DFT-r2SCAN predicts that BiTlAlAsTe4 in P2/m (remark: doubtful: the cell and its end members may not have kept one structure) has an alloy formation enthalpy from the P2/m parent compounds Tl2BiAsTe4 and Al2BiAsTe4 of 68.24 meV per atom.